DFT results

Calculations on Cs2CrClBr5 (space group I4mm) (+1.2% biaxial strain in the (001) plane) with SOGGA yield a mean atomic volume of 31 Å^3/atom.
Calculations on orthorhombic Cd3HgS2Te2 (space group Pmm2, #25) with r²SCAN yield a mean atomic volume of 30 Å^3/atom.
With r2SCAN+D3(BJ), we obtain for C6H2F2N2O (space group P212121) (remark: doubtful) a mean atomic volume of 11 Å^3/atom.
With vdW-DF-cx, we obtain for orthorhombic CaSn2ZnO4 (space group Imm2, #44) (remark: doubtful: it relaxed to a cell whose proportions differ from the given one's by over 8%) a mean atomic volume of 16 Å^3/atom.
With r²SCAN, we obtain for monoclinic Ga3In3P2Sb4 (space group Cm, #8) (biaxially strained by +3% in the (001) plane) a mean atomic volume of 30 Å^3/atom.
With PBEsol, we obtain for orthorhombic NbV3Mo2Si2 (space group Pmm2, #25) (+1.5% strain applied along the [010] axis) a mean atomic volume of 14 Å^3/atom.
Calculations on monoclinic Ba2SrIn2As4 (space group C2/m, #12) (biaxially strained by +1.6% in the (001) plane) with PBEsol yield a mean atomic volume of 30 Å^3/atom.
With PBEsol+SOC, we obtain for trigonal Pt2Pd3Si4 (space group P3m1, #156) a mean atomic volume of 16 Å^3/atom.